Calculated properties

A Zn atom (neighbours O at 1.92, 1.95 and 1.99 Å; H at 1.71 Å; nearest metal In at 3.21 Å; 1.71 Å from the defect) at interstitial H (charge -1; as H on metal; nearest metals Zn at 1.7 Å, In at 1.9 Å, In at 2.9 Å, Zn at 3.1 Å and In at 3.5 Å) in amorphous indium gallium zinc oxide with an atomic ratio of In:Ga:Zn = 5:1:3 was studied in DFT-r2SCAN (remark: such values missed their lab check; a learned potential made the glass; usually not the lowest form at this charge; includes a lasting rearrangement of the glass), where its ⁶⁷Zn NMR quadrupolar coupling parameter C_Q equals -13.4 MHz and its ηQ equals 0.79.
A Zn atom (neighbours O at 1.97, 1.97, 2.03 and 2.09 Å; H at 1.82 Å; nearest metal In at 2.90 Å; 1.82 Å from the defect) at interstitial H (charge 0; as H on metal; nearest metals Zn at 1.8 Å, Zn at 1.8 Å, Zn at 2.9 Å, Zn at 3.1 Å and In at 3.6 Å) in a-InZnO (In:Zn = 1:1) was studied in HSE06 on r2SCAN geometries (remark: a learned potential made the glass; this form is never the stable one in HSE06), where its Ns↑ − Ns↓ in the atom's PAW sphere equals -0.011 electrons, its spin-up minus spin-down p occupancy of the atom's PAW sphere equals -0.003 electrons and its d-orbital spin population in the atom's PAW sphere equals 0.050 electrons.
Within r2SCAN-D4//ωB97X-D3(BJ), gaseous Ga(allyl) (name: (allyl)gallium) (remark: not checked against measurements; more diffuse functions might bind the anion more; the ion is at best metastable) is found to have an adiabatic electron affinity (AEA) for forming the rearranged anion of 0.12 eV and a vertical photodetachment energy of the anion in its rearranged form of 0.29 eV.
Within DFT-r2SCAN, NiAl(110)/α-quartz SiO2(0001) CSL heterointerface (O-terminated SiO2) with interstitial N (most favourable interstitial site, a single solute atom per 1.74 nm², 15:8 in-plane cell ratio, misoriented by 30°, SiO2 strained 2.9%/0.8%) (remark: not checked against measurements; an idealized interface, with no sites tried inside the SiO2; the partner has distorted) is found to have an E_segr vs interstitial solute in bulk NiAl (<0 = bound) of -2.63 eV.